Si8C7Ge [No. 156], pressure: 4 GPa / LDA / calculated band gap: 0.00 eV
Nb3AsP2 [No. 5] / PET-OMAD-S (machine-learned potential) / volume: 16.1 Å³/atom
CoNiO4, sheet, uniaxial strain εxx = -2%, x ∥ shortest lattice vector / HSE06 / largest spin moment on one atom: 0.997 μB
bismuth tantalate (BiTaO4) [No. 65] / PBE / hole mass (harmonic mean over directions): 0.414 m_e
Ge3SiO8 [No. 71], -1.2% strain applied along the [100] axis / LDA / volume: 8.7 Å³/atom
GaAlSb2 [No. 160] / HSE06@PBE / calculated band gap: 0.65 eV
orthorhombic barium iodide [No. 62] / PBE0@PBE / calculated band gap: 4.94 eV
NiAgCu2 [No. 123] / EAM (force field) / bulk modulus: 112 GPa
TaSbO5 [No. 107] / PBEsol / lattice constant a: 5.298 Å / lattice constant c: 9.260 Å / density: 4.890 g/cm³ / mean distance to the nearest neighbour: 1.902 Å / shortest distance from Ta to its first shell of neighbours: 1.856 Å / longest distance from Ta to its first shell of neighbours: 1.921 Å
Sb2I2F11 [No. 5] / r2SCAN+D3(BJ) / energy of formation: -2.17 eV/atom
Pd2HgAg [No. 12], (010)-plane biaxial strain: -1% / PBEsol / volume: 16.1 Å³/atom
CsLiSe2 [P63/mmc] / LDA / hole mass (harmonic mean over directions): 0.973 m_e